Simulation summary

* AuInCr<sub>4</sub>Se<sub>8</sub> in No. 216: MACE-MPA-0 (machine-learned potential) K<sub>0</sub> 65 GPa
* ScGa2AlN4 in P-42m: PBEsol K<sub>0</sub> 175 GPa
* RuCoNiSi6 in I4mm: PET-OMat-S (machine-learned potential) K<sub>0</sub> 150 GPa
* cubic VFeSb, in the unit cell of NbFeSb: PBEsol K<sub>0</sub> 118 GPa
* half-Heusler ZrCoAs: PBEsol K<sub>0</sub> 168 GPa
* ScPb<sub>2</sub>TaO<sub>6</sub> in No. 38: PBEsol K<sub>0</sub> 121 GPa
* HfVRe in No. 74: PET-MAD-S 1.6 (machine-learned potential) K<sub>0</sub> 177 GPa
* LaPb<sub>3</sub> in No. 221: PBEsol K<sub>0</sub> 56 GPa
* Li2Au2Sn2Sb3As in Fmm2: SevenNet-l3i5 (machine-learned potential) K<sub>0</sub> 43 GPa
* Ba3SiS in Pm-3m: PBE K<sub>0</sub> 27 GPa
* MgCoGeO4 in Imma: rigid-ion Morse (force field) K<sub>0</sub> 159 GPa
* RuAl2 in I4/mmm: r2SCAN K<sub>0</sub> 185 GPa
* wurtzite MgO in No. 186, in the unit cell of ZnO: PET-OMat-S (machine-learned potential) K<sub>0</sub> 107 GPa [measured: unstrained MgO (magnesiowustite): bulk modulus = 160 GPa (isothermal)]
* In<sub>4</sub>P<sub>2</sub>AsSb in No. 160: PET-OMat-S (machine-learned potential) K<sub>0</sub> 47 GPa
* NiCuAl<sub>4</sub> in No. 123: MACE-MPA-0 (machine-learned potential) K<sub>0</sub> 104 GPa
* YScAlN<sub>3</sub> in No. 156: SevenNet-0+D3(BJ) (machine-learned potential) K<sub>0</sub> 219 GPa